Computed values

Ca6GaAl (I4/mmm)
functional: HISS
calculated VBM–CBM gap: 0.00 eV

AuCu2Sn3 (P63/mmc)
functional: DFT-HSE06
average DOS within approximately ±0.4 eV of the Fermi level: 0.264 states/eV per atom

1T-HfTe2, Ir atom occupying a Hf lattice site (Ir_Hf), sublattice concentration 1/9
functional: DFT (LDA)
average DOS within approximately ±0.4 eV of the Fermi level: 0.284 states/eV per atom

MgFeAlO4 (Imma, orthorhombic)
functional: PET-OMat-S (machine-learned potential)
remark: not the ground state
V/N: 10.2 Å³ per atom

In2Ga2PSb3 (11-20) (R-3m, rhombohedral), 9.9 Å thick film
functional: DFT-r2SCAN
remark: doubtful
average DOS within approximately ±0.2 eV of the Fermi level: 0.394 states/eV per atom

MgIn6Sn2 (P-3m1), (10-11) surface, 8.2 Å film
functional: mTASK
remark: doubtful
workfunction: 3.62 eV

NiAs-type ScTe, Mn atom occupying a Sc lattice site (Mn_Sc), sublattice concentration 1/18
functional: SCAN+rVV10
remark: doubtful: it includes the strain energy of another functional's geometry
substitution energy E_sub: 1.53 eV

B20 PtAl (P213), V substituting for Pt, 1 in 16
functional: DFT-HSE06
average DOS within approximately ±0.4 eV of the Fermi level: 0.138 states/eV per atom
spin polarisation in the vicinity of the Fermi level: 8.84 %
net spin magnetic moment per cell: 3.152 μB
largest on-site spin moment: 2.477 μB

ZrTiFe2H2 (C2/m)
functional: PBEsol+DMFT
largest paramagnetic-state d-shell local moment at long times: 0.446 μB
largest instantaneous d-shell magnetic moment: 1.749 μB
quasiparticle mass enhancement: 1.578

Li2MnTeO6 (100) (C2, monoclinic), 7.1 Å thick film
functional: SevenNet-0+D3(BJ) (machine-learned potential)
surface energy γ: 1.28 J/m^2

Hf2SnSSe5 (Cm, monoclinic), 2D sheet, 2-layer stack
functional: HISS
CBM depth below vacuum: 5.57 eV

In4Se3S (Pm, monoclinic), neutral In self-interstitial (In_i), 32-atom host supercell, chemical potentials taken from the elemental phases
functional: r2SCAN+rVV10
remark: doubtful: it includes the strain energy of another functional's geometry
ΔE_f: 1.84 eV

Fe2PtNi (I4/mmm), (100) surface, 5.5 Å film
functional: DFT-HSE06
average DOS within approximately ±0.2 eV of the Fermi level: 0.300 states/eV per atom
spin polarisation in the vicinity of the Fermi level: -19.44 %
largest on-site spin moment: 3.532 μB

Sc2Pd2Sn (0001) (R-3m, rhombohedral), 9.8 Å thick film
functional: DFT (LDA)
remark: doubtful: it includes the strain energy of another functional's geometry
surface energy γ: 1.52 J/m^2

AgCu2Zn3 (110) (P4/mmm, tetragonal), 8.0 Å thick film
functional: DFT-r2SCAN
calculated VBM–CBM gap: 0.00 eV

V (001) (Fd-3m, cubic), 4.6 Å thick film
functional: TM
remark: doubtful: it includes the strain energy of another functional's geometry
surface energy γ: 3.38 J/m^2
experiment: V (bcc, Im-3m): mean surface energy = 2.5 J/m²